dissociative electron attachment to gas-phase FeH(CO)3 yielding H⁻ and Fe(CO)3 by PBE0-D3(BJ)//ωB97X-D3(BJ) (remark: not checked against measurements) => minimum energy thermochemically required for the reaction at 0 K 1.93 eV
Si–F bond cleavage in Si(OH)F2-F by OH⁻ in aqueous solution, explicit solvation by 3 further H2O, 1 mol dm⁻³ etchant, by an associative mechanism by LC-ωPBE-D3(BJ)/SMD//B3LYP-D4 (remark: this method missed its lab check) => Gibbs energy of activation at 25 °C taken as the largest increase from the reactants or any preceding minimum 46.3 kJ mol⁻¹, log10 of the per-bond transition state theory rate in s⁻¹ at 25 °C in 1 M etchant 4.7
Si3N4/Si(001) interface, Si atom (bonded to 4 N at 1.70 to 1.78 Å; 3.1 Å from the defect's centre; 1.6 Å into the amorphous Si3N4 from the interface) at interstitial H (charge +1; 1.5 Å into the amorphous Si3N4 from the interface) in a stack by r2SCAN ΔSCF on HSE06 geometries (remark: atoms' shifts narrowly missed their lab check; one small model of the interface; the frozen core made Si's shifts 12% too large in test molecules) => Si 2p BE shift vs. the same atom without the defect 0.39 eV
Cu (copper) [Fm-3m], solute element Mo at the (100)-oriented free surface, (9 -1 1) vicinal slab, no reconstruction, steps ∥ [011], terraces 11.4 Å across, 1 Mo/7.6 Å of step, Mo-for-Cu substitution in the surface layer at mid-terrace by r2SCAN+rVV10 on rescaled PBEsol geometries (remark: relaxed with another moment than this method's) => Mo magnetic moment 2.6 μB
the 180° domain wall on (100) in tetragonal KNbO3, at -1% biaxial strain across the polar axis by HSE06 on r2SCAN+rVV10 geometries (remark: not checked against measurements; the path didn't fully converge; may not be converged with the cell's length) => Peierls barrier of the domain wall per unit area 125.0 mJ/m²
silicon-rich amorphous SiN:H containing 13 at.% hydrogen (modeled as Si52N56H16), reaction Si-N + H2 → Si-H + H-N of one molecule with one Si-N bond, at one 1.79 Å bond picked as typical, with the attacked Si bonded to 1 H, 2 N and 1 Si, and the leaving N to 3 Si at angles of 108° and 115° to the bond by transition-state theory on r2SCAN+rVV10 (remark: not checked against measurements; the glass is a bond-switching model; other bonds change too; may be several orders of magnitude too high; no tunnelling or back reaction) => log10 of the rate constant in s⁻¹ from the pre-reaction complex at 25 °C -20.1, base-10 logarithm of the per-bond reaction rate in s⁻¹ under equilibrium with the gas phase (p = 1 bar, T = 25 °C) -37.2
monoclinic hafnium oxide [P2_1/c], defect pair of carbon on the oxygen site and carbon on the oxygen site, most stable configuration of each charge state by HSE (remark: not checked against measurements) => formation energy change ΔE_form of the defect in charge state 0 for a -1.5% hydrostatic change in cell volume 147 meV, formation energy change ΔE_form of the defect in charge state 0 for a +1.5% hydrostatic change in cell volume -161 meV, E_form(ε_biax = -2%) − E_form(ε_biax = 0), (001) plane, q = 0 50 meV, E_form(ε_biax = +2%) − E_form(ε_biax = 0), (001) plane, q = 0 -115 meV, formation energy relative to the unstrained crystal at -1% strain under [100] uniaxial stress, defect charge 0 -25 meV, formation energy relative to the unstrained crystal at +1% strain under [100] uniaxial stress, defect charge 0 22 meV
bare Ru(0001), reaction [C2F3O2]* + Ru(tmm)(CO)3 → [C2F3O2]Ru(tmm)(CO)2* + CO (Ru(tmm)(CO)3 = tricarbonyl(trimethylenemethane)ruthenium) at a full inhibitor layer of CF3COOH (bound by CF3COOH → C2O2F3* + ½ H2; 6.3 per nm²), 1.57 nm² cell by r2SCAN+rVV10 (remark: not checked against measurements) => final-state energy with products adsorbed, relative to reactants at infinite separation 2.24 eV, reaction energy from the separated reactants to the separated products 2.38 eV
the reaction SiHF2* → SiHF* + F* on Si-terminated MnP-type RhSi(011) (axes b < a < c) by rev-vdW-DF2 (remark: not checked against measurements) => reaction energy with each species adsorbed separately -0.17 eV
organosilicate glass (SiCOH) with two methyl groups to three Si (modelled as Si27C18O45H54), one NH3 molecule, at one cell's lowest site, centred 1.19 Å from the nearest atom of the undisturbed glass, closest contact H to H 2.44 Å by rev-vdW-DF2 on r2SCAN+rVV10 geometries (remark: not checked against measurements; the glass is a bond-switching model) => incorporation energy E_inc (free-gas reference, negative means bound) -0.33 eV
gas-phase AsO2(OH) fragmentation yielding AsO2 and OH by r2SCAN-D4//ωB97X-D3(BJ) (remark: not checked against measurements) => bond dissociation energy (BDE) at 0 K 2.98 eV
CHCHCH2O* + O* → CCHCH2O* + OH* on Co(0001) by r2SCAN+rVV10//rev-vdW-DF2 (remark: not checked against measurements) => reaction energy with each species adsorbed separately -0.25 eV
B-tantalum pentoxide, cadmium on the tantalum site by DD-RSH-CAM (remark: a further charge may be stable) => q_max (stable charge states) 3 e, lowest stable charge state -3 e
In-Ga-Zn oxide (amorphous, 3:2:1 metal atomic ratio), O atom (neighbours Ga at 1.83 Å (which has 4 O), In at 2.12 Å (4 O), In at 2.18 Å (6 O); 4.22 Å from the defect) at an O vacancy holding one H (charge 0; as H on metal; the missing O was bonded to 1 In, 1 Ga and 1 Zn; nearest metals Zn at 1.9 Å, Ga at 1.9 Å, In at 2.2 Å, Ga at 3.3 Å and Ga at 3.8 Å) by LAK on r2SCAN geometries (remark: a learned potential made the glass; this form is never the stable one in HSE06) => s-orbital spin population in the atom's PAW sphere 0.009 electrons, on-site p spin magnetisation within the PAW radius 0.078 electrons
interstitial F in amorphous InGaZnO4 (cooled at 3 K/ps), at a site where it rests at charge -1 as a fluoride ion, with F bonded to Zn at 1.89 Å, Ga at 2.09 Å, Fermi level at the conduction band minimum, against ½F2 by r²SCAN (remark: a learned potential made the glass; not checked against measurements; one site in one model; includes a lasting rearrangement of the glass) => defect formation energy, q = -1 -2.74 eV
α-Al2O3 [R-3c], Mg on Al's site next to a vacancy of O, in its lowest form at each charge by HSE (remark: not checked against measurements) => (0/-1) level relative to the valence band maximum 4.65 eV, pressure derivative of the (0/-1) level position above the valence-band maximum -3 meV/GPa, pressure coefficient of the (0/-1) transition level relative to the conduction band, as depth below the CBM 54 meV/GPa
removal of one neutral fluorine atom from LuF3⁺ in vacuum to leave LuF2⁺ by ωB97M-V//ωB97X-D3(BJ) (remark: not checked against measurements) => dissociation energy at 0 K 0.92 eV
clean W(110) surface, reaction HfCp(NMe2)3 → C11H22HfN3* + H* (by C-H scission; HfCp(NMe2)3 = (cyclopentadienyl)tris(dimethylamido)hafnium) at a full inhibitor layer of aniline (bound by aniline → C6H6N* + ½ H2; 2.0 per nm²), less one molecule per cell,, A = 1.48 nm² per cell by r2SCAN+rVV10 (remark: not checked against measurements) => final-state energy with products adsorbed, relative to reactants at infinite separation -3.94 eV
NiAl [Pm-3m], randomly placed Al vacancies, 6.1 per 100 lattice sites, or 12% of the Al sites by GGA-PBEsol => g(EF), electronic density of states per atom at the Fermi level 0.49 states/(eV atom)
amorphous Si2N2O, reaction Si-N + H2 → Si-H + H-N of one molecule with one Si-N bond, at one 1.77 Å bond picked for a low transition state, with the attacked Si bonded to 4 N, and the leaving N to 3 Si at angles of 120° and 132° to the bond by PBE0-D3(BJ) on r2SCAN+rVV10 geometries (remark: a learned potential made the glass; the highest of 2 saddles) => computed supercell bandgap at the Γ point in the transition state 5.52 eV
surface reaction cyclo[CH2CH2CH2CHCHCH](ads) → chd(ads) + H(ads) on Ir(111), chd: 1,3-cyclohexadiene by rev-vdW-DF2 => C-H bond length in the transition state (breaking bond) 1.48 Å, magnitude of the TS imaginary frequency with the slab atoms held fixed 683 1/cm, net Bader charge on the adsorbate in the activated complex 0.02 e, ZPVE correction to the forward barrier height -0.10 eV
dimerized Si(100)-(2×1), θ(H) = 1 ML, one H on every dimer atom, reaction Si-H* + HfI4 → Si-HfI3* + HI (ligand exchange on a hydrogen-ended surface), A = 1.18 nm² per surface cell by r2SCAN+rVV10 (remark: not checked against measurements) => activation barrier relative to the adsorbed state 1.72 eV, transition-state energy relative to the separated reactants 1.26 eV, reverse barrier height with respect to the products in their adsorbed state 0.33 eV, maximum uphill energy along the full pathway through desorption, from any state to any later one 1.73 eV
antipolar orthorhombic (Pbca) HfO2 doped with 75 cat.% Zr, fully relaxed, single Zr24Hf8O64 SQS by r2SCAN+rVV10 => average AIM (Bader) charge of Zr 2.69 e, average AIM (Bader) charge of Hf 2.73 e, average AIM (Bader) charge of O -1.35 e
SiMe2(NMe2)2 adsorbed on bare bixbyite In2O3(111), undissociated, 0.56 molecules/nm² by rev-vdW-DF2//r2SCAN+rVV10 (remark: not checked against measurements) => electronic adsorption energy ΔE_ads, exothermic negative -1.41 eV